Q: What does HSE06 give for zircon-type CeSiO₄?
A: The calculated energy gap is 3.2 eV.

Q: What does PBE give for H in Pd with 8 ppm vacancies at 125 °C?
A: The hopping barrier is 0.251 eV and the binding energy to the trap is 0.150 eV.

Task: estimate the PBE result for the (1 1 2) face of AlTh₂ in I4/mcm.
Answer: work function 3.3 eV

Task: estimate the PBEsol result for Al2O3: α-Al2O3 with 3 H added, in charge state +1, structure d5c7b5.
Answer: ΔE vs. initial structure -2.56 eV

Q: What does r2SCAN give for the (0 0 1) face of LaCaSi₂ in Pmmn (terminated at a different atomic plane)?
A: The surface formation energy is 0.7 J m⁻².

Task: estimate the r²SCAN+rVV10 result for Sc₂Ba₃O₅Cl₂ in I4/mmm.
Answer: E_f -3.5 eV atom⁻¹

Q: What does r2SCAN give for Ag2CdSnS4 in Pmn21?
A: The net magnetization is 0.0 μ_B/atom.

Task: estimate the r2SCAN result for Fe₆ScB₆ in Cmmm.
Answer: E_f -0.3 eV atom⁻¹